Calculated properties

According to r²SCAN+D4, a neutral Fr monovacancy (VFr) in Na$_{2}$FrP (Pmmn) (32-atom host supercell) has a net spin moment of the cell of 1 μB and a largest spin moment on one atom of 0.139 μB.